First-principles data

Y2Co2Se5 in Imm2 | r2SCAN+rVV10 | total magnetic moment per atom 0.00 μB/atom
hexagonal Ni3Te5 in P6_3/mmc, #194 | r2SCAN+rVV10 | total magnetic moment per atom 0.00 μB/atom
hexagonal Re3OsN in P6_3mc, #186 | r²SCAN | total magnetic moment per atom 0.00 μB/atom
S in P4/n | rev-vdW-DF2 | total magnetic moment per atom 0.00 μB/atom